Relaxed structures from a DFT study of interstitial Li at the Frank partial of interstitial type in Si (Fd-3m)

They can include metastable forms and reference structures, such as a clean host or a free molecule. Learned potentials proposed many of the starting structures, and made any amorphous part.

The defect in the dipole's cell (LiSi624, charge -1), relaxed in r2SCAN:
625
Lattice="20.0514 -20.3168 -0.0005 20.2121 20.3168 -0.0013 0 0 15.3992" pbc="T T T"
Si 25.349 -12.393 0.021
Si 18.631 -9.753 0.018
Si 14.095 -9.146 0.003
Si 20.882 -9.01 0.04
Si 14.128 -6.755 0.043
Si 25.564 6.767 0.042
Si 18.81 9.02 0.038
Si 25.599 9.159 0.002
Si 21.061 9.763 0.017
Si 14.341 12.396 0.019
Si 25.363 -10.05 0.059
Si 27.65 -9.522 0.103
Si 27.643 -7.141 0.119
Si 20.91 -6.659 0.08
Si 29.909 -6.565 0.131
Si 23.19 -5.974 0.101
Si 16.36 -5.888 0.067
Si 23.233 -3.6 0.141
Si 16.38 -3.509 0.119
Si 11.807 -2.801 0.12
Si 18.655 -2.734 0.13
Si 21.033 2.746 0.129
Si 27.881 2.815 0.119
Si 23.308 3.52 0.119
Si 16.453 3.609 0.141
Si 23.332 5.899 0.066
Si 16.499 5.984 0.1
Si 9.774 6.564 0.132
Si 18.779 6.668 0.079
Si 12.039 7.146 0.12
Si 12.037 9.528 0.103
Si 14.324 10.053 0.058
Si 29.89 -4.169 0.179
Si 25.518 -2.891 0.169
Si 18.707 -0.364 0.194
Si 20.979 0.375 0.193
Si 14.167 2.902 0.169
Si 9.755 4.168 0.177
Si 25.503 -0.473 0.283
Si 14.179 0.483 0.282
Si 11.921 -0.288 0.426
Si 27.757 0.302 0.426
Si 8.307 -1.341 1.472
Si 31.382 1.362 1.481
Si 6.02 -1.139 1.597
Si 33.67 1.164 1.592
Si 19.747 -19.143 1.748
Si 33.726 -1.098 1.673
Si 5.956 1.123 1.655
Si 3.847 1.956 1.738
Si 37.812 1.985 1.728
Si 22.096 18.345 1.729
Si 19.95 19.162 1.747
Si 17.545 -15.987 1.833
Si 6.41 -4.778 1.839
Si 8.524 -3.637 1.841
Si 35.868 -1.911 1.789
Si 31.165 3.66 1.843
Si 33.281 4.795 1.839
Si 22.149 16.001 1.831
Si 24.113 -16.06 1.868
Si 19.743 -15.2 1.853
Si 13.051 -13.193 1.868
Si 26.437 -13.25 1.945
Si 19.737 -12.868 1.897
Si 15.236 -12.219 1.888
Si 21.975 -12.144 1.92
Si 15.25 -9.859 1.925
Si 10.796 -9.563 1.891
Si 17.482 -9.012 1.947
Si 10.87 -7.191 1.887
Si 33.329 -4.729 1.896
Si 35.651 -4.247 1.897
Si 6.359 4.741 1.898
Si 28.821 7.205 1.885
Si 22.211 9.023 1.945
Si 28.897 9.577 1.889
Si 24.443 9.872 1.923
Si 17.72 12.153 1.917
Si 24.457 12.232 1.885
Si 19.957 12.877 1.895
Si 26.642 13.211 1.865
Si 13.255 13.259 1.94
Si 19.953 15.208 1.85
Si 28.737 -10.437 2.032
Si 21.997 -9.808 1.961
Si 24.275 -9.184 1.986
Si 30.999 -7.488 2.042
Si 24.298 -6.821 2.022
Si 17.507 -6.649 1.988
Si 26.579 -6.204 2.049
Si 12.975 -6.011 1.972
Si 19.769 -5.881 2.008
Si 12.976 -3.581 2.036
Si 26.712 3.593 2.035
Si 19.921 5.892 2.007
Si 26.718 6.023 1.97
Si 13.108 6.212 2.048
Si 22.184 6.66 1.987
Si 15.389 6.829 2.022
Si 8.69 7.5 2.042
Si 15.415 9.192 1.985
Si 17.692 9.817 1.959
Si 10.954 10.448 2.031
Si 26.611 -3.797 2.085
Si 19.805 -3.518 2.051
Si 28.888 -3.144 2.146
Si 22.09 -2.792 2.069
Si 15.229 -2.723 2.051
Si 22.115 -0.417 2.126
Si 17.57 0.428 2.126
Si 24.459 2.734 2.051
Si 17.597 2.803 2.069
Si 10.791 3.16 2.137
Si 19.883 3.529 2.05
Si 13.07 3.806 2.084
Si 15.308 -0.33 2.18
Si 24.377 0.343 2.181
Si 28.804 -0.707 2.425
Si 10.881 0.723 2.426
Si 8.831 -0.068 3.334
Si 30.853 0.083 3.337
Si 5.044 -1.934 3.544
Si 34.643 1.949 3.546
Si 32.525 -1.583 3.587
Si 2.89 -1.162 3.645
Si 36.803 1.194 3.647
Si 7.157 1.595 3.574
Si 20.761 -18.34 3.678
Si 36.87 -1.117 3.706
Si 2.846 1.153 3.662
Si 18.946 18.354 3.679
Si 20.822 -15.997 3.773
Si 23.041 -15.261 3.796
Si 16.446 -15.22 3.765
Si 16.406 -12.896 3.808
Si 23.068 -12.947 3.842
Si 18.623 -12.095 3.826
Si 11.942 -10.221 3.817
Si 9.72 -6.539 3.802
Si 5.204 -4.224 3.754
Si 9.749 -4.153 3.789
Si 32.243 -3.869 3.819
Si 7.442 3.882 3.819
Si 29.938 4.169 3.791
Si 34.486 4.24 3.753
Si 29.972 6.555 3.801
Si 32.092 7.733 3.796
Si 27.751 10.236 3.815
Si 21.071 12.105 3.824
Si 27.812 12.599 3.794
Si 16.623 12.949 3.839
Si 23.287 12.909 3.806
Si 23.246 15.232 3.763
Si 16.67 15.263 3.819
Si 18.882 16.011 3.773
Si 25.35 -12.392 3.871
Si 25.365 -10.049 3.909
Si 18.63 -9.753 3.868
Si 14.094 -9.147 3.853
Si 20.882 -9.01 3.89
Si 14.128 -6.755 3.893
Si 20.91 -6.659 3.93
Si 16.359 -5.888 3.917
Si 23.332 5.899 3.916
Si 18.778 6.669 3.928
Si 25.564 6.767 3.891
Si 18.809 9.02 3.887
Si 25.599 9.159 3.851
Si 21.061 9.763 3.866
Si 14.323 10.058 3.907
Si 14.34 12.402 3.87
Si 27.651 -9.52 3.953
Si 27.648 -7.138 3.97
Si 29.913 -6.556 3.983
Si 23.19 -5.974 3.951
Si 29.929 -4.16 4.028
Si 23.233 -3.599 3.991
Si 16.38 -3.509 3.969
Si 25.518 -2.891 4.021
Si 11.807 -2.801 3.97
Si 18.655 -2.734 3.98
Si 18.707 -0.364 4.044
Si 20.979 0.375 4.044
Si 21.033 2.745 3.979
Si 27.882 2.814 3.969
Si 14.166 2.902 4.019
Si 23.308 3.52 3.969
Si 16.452 3.609 3.991
Si 9.755 4.168 4.027
Si 16.498 5.984 3.95
Si 9.774 6.564 3.982
Si 12.039 7.146 3.97
Si 12.038 9.528 3.953
Si 25.507 -0.473 4.132
Si 14.178 0.483 4.132
Si 11.921 -0.288 4.275
Si 27.763 0.302 4.276
Si 8.306 -1.341 5.322
Si 31.38 1.357 5.325
Si 6.019 -1.139 5.447
Si 33.667 1.155 5.449
Si 33.731 -1.105 5.513
Si 5.956 1.123 5.504
Si 19.746 -19.143 5.598
Si 35.838 -1.943 5.601
Si 3.846 1.955 5.587
Si 37.813 1.993 5.585
Si 22.099 18.345 5.581
Si 19.953 19.162 5.602
Si 24.112 -16.061 5.718
Si 17.546 -15.982 5.686
Si 19.744 -15.198 5.703
Si 13.051 -13.196 5.718
Si 19.738 -12.866 5.747
Si 15.236 -12.22 5.737
Si 10.797 -9.563 5.742
Si 10.87 -7.192 5.737
Si 6.41 -4.778 5.688
Si 33.331 -4.733 5.744
Si 35.626 -4.243 5.72
Si 8.524 -3.637 5.691
Si 31.165 3.654 5.691
Si 6.358 4.74 5.747
Si 33.28 4.792 5.688
Si 28.821 7.206 5.736
Si 28.897 9.577 5.74
Si 24.457 12.232 5.735
Si 19.956 12.877 5.745
Si 26.642 13.211 5.715
Si 19.956 15.209 5.703
Si 22.151 16.002 5.683
Si 26.436 -13.251 5.795
Si 21.976 -12.143 5.769
Si 15.25 -9.86 5.775
Si 21.998 -9.807 5.811
Si 24.276 -9.183 5.836
Si 17.482 -9.012 5.797
Si 17.507 -6.649 5.838
Si 12.975 -6.011 5.822
Si 26.718 6.023 5.82
Si 22.184 6.66 5.837
Si 22.211 9.023 5.795
Si 15.415 9.193 5.834
Si 17.693 9.816 5.809
Si 24.443 9.872 5.773
Si 17.719 12.151 5.768
Si 13.251 13.259 5.794
Si 28.736 -10.439 5.881
Si 30.998 -7.492 5.891
Si 24.299 -6.82 5.872
Si 26.581 -6.202 5.898
Si 19.769 -5.881 5.858
Si 26.617 -3.796 5.934
Si 12.976 -3.581 5.886
Si 19.805 -3.518 5.9
Si 22.091 -2.792 5.919
Si 15.229 -2.723 5.901
Si 24.46 2.734 5.901
Si 17.596 2.803 5.919
Si 19.883 3.529 5.9
Si 26.712 3.593 5.885
Si 13.069 3.806 5.934
Si 19.921 5.892 5.856
Si 13.108 6.212 5.898
Si 15.389 6.83 5.871
Si 8.689 7.499 5.892
Si 10.952 10.446 5.881
Si 28.895 -3.147 5.988
Si 22.117 -0.417 5.976
Si 15.307 -0.33 6.029
Si 24.379 0.343 6.03
Si 17.57 0.428 5.976
Si 10.791 3.159 5.987
Si 28.805 -0.71 6.275
Si 10.881 0.722 6.275
Si 8.83 -0.068 7.184
Si 30.854 0.082 7.185
Si 5.046 -1.934 7.395
Si 32.527 -1.583 7.429
Si 7.156 1.595 7.424
Si 34.645 1.951 7.394
Si 20.761 -18.34 7.528
Si 2.892 -1.161 7.496
Si 36.851 -1.133 7.513
Si 2.847 1.153 7.512
Si 36.8 1.181 7.494
Si 18.934 18.355 7.527
Si 20.822 -15.997 7.623
Si 23.041 -15.261 7.646
Si 16.445 -15.217 7.616
Si 5.206 -4.225 7.604
Si 9.748 -4.152 7.639
Si 29.939 4.167 7.639
Si 34.487 4.241 7.603
Si 32.093 7.731 7.646
Si 27.811 12.599 7.644
Si 23.249 15.232 7.612
Si 16.657 15.269 7.639
Si 18.873 16.011 7.62
Si 16.406 -12.894 7.659
Si 23.068 -12.947 7.691
Si 25.35 -12.392 7.72
Si 18.623 -12.094 7.676
Si 11.943 -10.222 7.667
Si 18.631 -9.753 7.718
Si 14.095 -9.147 7.703
Si 20.882 -9.009 7.739
Si 14.128 -6.756 7.743
Si 9.72 -6.539 7.652
Si 32.244 -3.87 7.663
Si 7.442 3.881 7.669
Si 29.972 6.554 7.651
Si 25.564 6.767 7.741
Si 18.81 9.018 7.736
Si 25.598 9.16 7.701
Si 21.061 9.763 7.716
Si 27.751 10.236 7.666
Si 21.071 12.104 7.673
Si 14.341 12.399 7.717
Si 23.288 12.908 7.656
Si 16.622 12.955 7.688
Si 25.365 -10.049 7.758
Si 27.651 -9.52 7.802
Si 27.648 -7.138 7.819
Si 20.911 -6.659 7.779
Si 29.913 -6.556 7.83
Si 23.191 -5.974 7.8
Si 16.359 -5.888 7.767
Si 23.235 -3.599 7.841
Si 16.38 -3.509 7.819
Si 11.806 -2.801 7.82
Si 18.655 -2.734 7.829
Si 21.033 2.746 7.829
Si 27.882 2.813 7.819
Si 23.308 3.521 7.818
Si 16.452 3.609 7.84
Si 23.332 5.899 7.766
Si 16.498 5.984 7.799
Si 9.773 6.564 7.832
Si 18.779 6.668 7.778
Si 12.039 7.146 7.819
Si 12.037 9.527 7.802
Si 14.323 10.056 7.757
Si 29.931 -4.159 7.875
Si 25.52 -2.891 7.868
Si 18.708 -0.364 7.894
Si 20.979 0.375 7.893
Si 14.166 2.902 7.869
Si 9.755 4.167 7.877
Si 25.508 -0.473 7.982
Si 14.178 0.483 7.982
Si 11.921 -0.288 8.125
Si 27.764 0.302 8.124
Si 8.306 -1.341 9.173
Si 31.38 1.356 9.171
Si 6.019 -1.139 9.298
Si 33.668 1.154 9.296
Si 19.746 -19.143 9.448
Si 35.84 -1.943 9.428
Si 33.732 -1.107 9.356
Si 5.956 1.123 9.354
Si 3.846 1.955 9.438
Si 37.812 1.99 9.426
Si 22.097 18.345 9.43
Si 19.951 19.161 9.444
Si 17.546 -15.984 9.534
Si 6.41 -4.778 9.539
Si 35.626 -4.243 9.55
Si 8.524 -3.637 9.541
Si 31.165 3.653 9.54
Si 33.281 4.791 9.538
Si 19.958 15.209 9.544
Si 22.152 16.001 9.531
Si 24.112 -16.061 9.568
Si 19.744 -15.199 9.553
Si 26.436 -13.251 9.644
Si 13.051 -13.196 9.569
Si 19.738 -12.867 9.597
Si 15.236 -12.22 9.588
Si 21.976 -12.143 9.619
Si 15.25 -9.86 9.625
Si 10.796 -9.563 9.591
Si 17.482 -9.012 9.646
Si 10.87 -7.191 9.586
Si 33.331 -4.734 9.588
Si 6.358 4.74 9.597
Si 28.821 7.206 9.585
Si 22.211 9.023 9.645
Si 28.897 9.577 9.59
Si 24.443 9.872 9.623
Si 17.72 12.148 9.611
Si 24.457 12.232 9.585
Si 19.957 12.877 9.594
Si 26.641 13.211 9.565
Si 13.251 13.257 9.64
Si 28.735 -10.439 9.73
Si 21.998 -9.808 9.661
Si 24.275 -9.183 9.685
Si 30.998 -7.492 9.738
Si 24.299 -6.82 9.722
Si 17.507 -6.65 9.688
Si 26.58 -6.203 9.747
Si 12.975 -6.011 9.671
Si 19.769 -5.881 9.708
Si 12.976 -3.581 9.735
Si 19.805 -3.518 9.75
Si 19.883 3.529 9.75
Si 26.712 3.593 9.733
Si 19.921 5.892 9.707
Si 26.718 6.023 9.67
Si 13.107 6.212 9.747
Si 22.184 6.66 9.687
Si 15.389 6.829 9.721
Si 8.689 7.499 9.741
Si 15.415 9.192 9.684
Si 17.693 9.813 9.658
Si 10.952 10.445 9.73
Si 26.617 -3.796 9.783
Si 28.895 -3.148 9.835
Si 22.091 -2.792 9.768
Si 15.229 -2.723 9.751
Si 22.116 -0.417 9.825
Si 17.57 0.428 9.826
Si 24.46 2.735 9.75
Si 17.596 2.803 9.768
Si 10.791 3.159 9.837
Si 13.07 3.805 9.784
Si 15.308 -0.33 9.879
Si 24.378 0.343 9.879
Si 28.805 -0.711 10.124
Si 10.881 0.723 10.125
Si 8.831 -0.068 11.034
Si 30.856 0.081 11.032
Si 5.044 -1.934 11.245
Si 34.643 1.945 11.244
Si 32.53 -1.584 11.275
Si 2.889 -1.162 11.346
Si 36.863 -1.124 11.331
Si 36.802 1.189 11.342
Si 7.157 1.595 11.274
Si 20.761 -18.341 11.377
Si 2.846 1.153 11.362
Si 16.679 15.254 11.446
Si 18.942 18.355 11.375
Si 20.822 -15.997 11.473
Si 23.041 -15.262 11.496
Si 16.446 -15.221 11.465
Si 16.405 -12.897 11.508
Si 23.068 -12.948 11.541
Si 18.623 -12.095 11.526
Si 11.942 -10.221 11.517
Si 9.72 -6.539 11.502
Si 5.204 -4.224 11.454
Si 9.749 -4.153 11.489
Si 32.242 -3.869 11.505
Si 7.442 3.882 11.519
Si 29.939 4.168 11.488
Si 34.487 4.237 11.454
Si 29.972 6.554 11.5
Si 32.092 7.733 11.495
Si 27.751 10.236 11.516
Si 21.071 12.105 11.522
Si 27.812 12.599 11.494
Si 16.624 12.943 11.535
Si 23.288 12.909 11.506
Si 23.247 15.232 11.463
Si 18.887 16.012 11.466
Si 25.349 -12.392 11.57
Si 25.365 -10.049 11.608
Si 18.63 -9.754 11.568
Si 14.094 -9.146 11.553
Si 20.882 -9.01 11.589
Si 14.128 -6.755 11.593
Si 20.91 -6.659 11.629
Si 23.19 -5.974 11.65
Si 16.36 -5.888 11.617
Si 23.332 5.899 11.616
Si 16.498 5.984 11.649
Si 18.778 6.669 11.629
Si 25.564 6.767 11.591
Si 18.809 9.02 11.588
Si 25.599 9.159 11.551
Si 21.061 9.763 11.566
Si 14.324 10.056 11.607
Si 14.34 12.4 11.564
Si 27.651 -9.52 11.652
Si 27.648 -7.139 11.668
Si 29.913 -6.557 11.678
Si 29.929 -4.161 11.723
Si 23.233 -3.599 11.69
Si 16.38 -3.509 11.669
Si 25.518 -2.891 11.716
Si 11.807 -2.801 11.67
Si 18.655 -2.734 11.679
Si 18.707 -0.364 11.743
Si 20.979 0.375 11.743
Si 21.033 2.746 11.679
Si 27.882 2.814 11.669
Si 14.167 2.902 11.718
Si 23.308 3.52 11.668
Si 16.453 3.609 11.69
Si 9.755 4.167 11.727
Si 9.774 6.564 11.681
Si 12.039 7.146 11.669
Si 12.038 9.527 11.651
Si 25.506 -0.473 11.831
Si 14.179 0.483 11.832
Si 11.921 -0.288 11.975
Si 27.762 0.303 11.971
Si 8.307 -1.341 13.022
Si 31.386 1.361 13.012
Si 6.02 -1.139 13.147
Si 35.866 -1.936 13.249
Si 33.729 -1.115 13.211
Si 5.956 1.123 13.204
Si 33.672 1.15 13.152
Si 19.747 -19.143 13.298
Si 3.847 1.955 13.287
Si 37.812 1.985 13.28
Si 22.095 18.345 13.281
Si 19.949 19.162 13.298
Si 24.113 -16.061 13.418
Si 17.545 -15.987 13.385
Si 19.743 -15.2 13.403
Si 13.051 -13.193 13.417
Si 19.737 -12.868 13.447
Si 15.236 -12.219 13.437
Si 10.796 -9.563 13.441
Si 10.87 -7.191 13.436
Si 6.41 -4.778 13.388
Si 33.327 -4.74 13.428
Si 35.658 -4.274 13.36
Si 8.524 -3.637 13.391
Si 31.168 3.658 13.389
Si 6.358 4.74 13.447
Si 33.282 4.795 13.386
Si 28.821 7.206 13.435
Si 28.897 9.577 13.44
Si 24.457 12.232 13.435
Si 19.957 12.876 13.444
Si 26.642 13.211 13.415
Si 19.955 15.208 13.399
Si 22.15 16.002 13.382
Si 26.436 -13.25 13.494
Si 21.975 -12.144 13.469
Si 15.25 -9.859 13.474
Si 21.997 -9.808 13.511
Si 24.275 -9.184 13.535
Si 17.482 -9.012 13.496
Si 17.507 -6.649 13.538
Si 12.975 -6.011 13.521
Si 26.717 6.023 13.52
Si 22.184 6.66 13.537
Si 22.211 9.023 13.494
Si 15.415 9.192 13.534
Si 17.692 9.817 13.51
Si 24.443 9.872 13.473
Si 17.72 12.154 13.467
Si 13.255 13.251 13.494
Si 28.736 -10.438 13.58
Si 30.998 -7.491 13.587
Si 24.298 -6.821 13.571
Si 26.579 -6.203 13.596
Si 19.769 -5.881 13.557
Si 26.611 -3.796 13.632
Si 12.976 -3.581 13.585
Si 19.805 -3.518 13.6
Si 22.091 -2.792 13.618
Si 15.229 -2.723 13.601
Si 24.459 2.735 13.6
Si 17.597 2.803 13.618
Si 19.883 3.529 13.6
Si 26.711 3.593 13.583
Si 13.07 3.806 13.634
Si 19.921 5.892 13.557
Si 13.108 6.212 13.597
Si 15.389 6.829 13.571
Si 8.69 7.499 13.591
Si 10.953 10.445 13.58
Si 28.89 -3.145 13.679
Si 22.116 -0.417 13.675
Si 15.308 -0.33 13.729
Si 24.378 0.343 13.729
Si 17.57 0.428 13.676
Si 10.791 3.159 13.687
Si 28.796 -0.709 13.974
Si 10.881 0.723 13.975
Si 8.831 -0.068 14.884
Si 30.831 0.12 14.882
Si 5.045 -1.935 15.094
Si 32.477 -1.565 15.136
Si 7.157 1.595 15.124
Si 34.647 1.956 15.091
Si 20.762 -18.34 15.227
Si 2.891 -1.162 15.195
Si 36.851 -1.139 15.213
Si 2.848 1.153 15.212
Si 36.798 1.179 15.192
Si 18.937 18.352 15.227
Si 20.823 -15.997 15.323
Si 23.041 -15.262 15.345
Si 16.447 -15.218 15.315
Si 5.205 -4.225 15.304
Si 9.749 -4.152 15.339
Li 34.612 -2.956 15.261
Si 29.94 4.167 15.337
Si 34.487 4.246 15.303
Si 29.972 6.554 15.349
Si 32.092 7.733 15.345
Si 27.812 12.599 15.344
Si 23.247 15.232 15.313
Si 16.66 15.271 15.339
Si 18.878 16.01 15.319
Si 16.406 -12.894 15.358
Si 23.068 -12.948 15.391
Si 18.624 -12.095 15.375
Si 11.943 -10.221 15.367
Si 9.72 -6.539 15.351
Si 32.197 -3.885 15.358
Si 7.442 3.882 15.369
Si 27.751 10.236 15.365
Si 21.072 12.104 15.373
Si 23.288 12.908 15.356
Si 16.619 12.954 15.389
